Simulation summary

Task: estimate the r2SCAN+rVV10 result for La4SiBiN (Cmcm).
Answer: La 5d partial density of states at the Fermi level per eV per La atom 0.71, La 4f partial density of states at the Fermi level per eV per La atom 0.075, Si 3p partial density of states at the Fermi level per eV per Si atom 0.19, Bi 6s partial density of states at the Fermi level per eV per Bi atom 0.004, Bi 6p partial density of states at the Fermi level per eV per Bi atom 0.062 and N 2p partial density of states at the Fermi level per eV per N atom 0.081

Task: estimate the DFT (r2SCAN) result for Cu₁₄AuAs (Amm2).
Answer: Cu 3d partial density of states at the Fermi level per eV per Cu atom 0.11, Au 5d partial density of states at the Fermi level per eV per Au atom 0.10, As 4s partial density of states at the Fermi level per eV per As atom 0.076 and As 4p partial density of states at the Fermi level per eV per As atom 0.51